Calculations on C10H9Cl2NO3 in P-1 with r2SCAN+rVV10 yield a m* of holes at 2° from the a-axis of 5.0 m₀, a hole eff. mass (11° from [1−1−1]) of 29 m₀ and a hole eff. mass (15° from [01−1]) of 42 m₀.
With r2SCAN, we obtain for AlFe5Sc2B2 in P4/mbm, no. 127 a ρλ product along the least favorable axis of 24.8 ×10⁻¹⁶ Ω m² and a transport spin polarization Pt of 45 %.